Calculated properties

When the reaction OH* + EtSH → SEt* + H2O (surface group's replacement) on amorphous SiO₂ with a surface OH concentration of 4.1 per nm² (lateral cell area of 1.45 nm²) is calculated with r2SCAN+rVV10 (remark: one patch of a glass that a learned potential made), the change in activation energy on including ZPE, with the adsorbed state as the initial state is -0.07 eV, the zero-point vibrational energy (ZPVE) correction to the TS energy, relative to the separated reactants is -0.03 eV, the ZPE correction to the adsorption energy of the unreacted adsorbed state is 0.04 eV and the zero-point energy correction to the reaction energy from the separated reactants to the separated products is -0.02 eV.
When the reaction O-H* + SiH2Cl2 → O-SiH2Cl* + HCl (first ligand exchange) on Si(100)-(2×1), with one OH and one H on each dimer, and every OH on the same side of the row (1.18 nm² cell) is calculated with r2SCAN+rVV10, the change in zero-point energy from the adsorbed initial state to the transition state is 0.00 eV, the ZPE contribution to the barrier height measured from the separated reactants is 0.04 eV, the ZPE correction to the pre-reaction adsorption energy is 0.04 eV and the zero-point energy correction to the reaction energy (separated reactants to separated products) is -0.09 eV.
We ran r2SCAN+rVV10 on the reaction Ge (adatom) + Si (top layer) → Ge (top layer) + Si (adatom) (an adatom's exchange into the top layer) on clean strained-Si (001) surface (2×1, −1.5% in-plane strain) (lateral cell area of 2.29 nm²) (remark: a bare dimer is flat rather than buckled in some state; its electronic state is in doubt) and found that its E_ZPE(TS) − E_ZPE(initial state) is -0.03 eV.